First-principles data

[transition-state theory on RPBE//r²SCAN+rVV10] α-cristobalite SiO2(101) surface with 4.9 single silanol groups/nm², reaction O-ZrI3* + H2O → O-ZrI2(OH)* + HI (co-reactant's ligand exchange; following O-H* + ZrI4 → O-ZrI3* + HI; the grafted Zr is bonded to one O and one OH of the surface), computational cell spanning 1.63 nm^2 (remark: r2SCAN+rVV10 missed its lab check on barriers): log10 of the first-order rate constant in s⁻¹ for barrier crossing from the adsorbed state at 400 °C = 4.5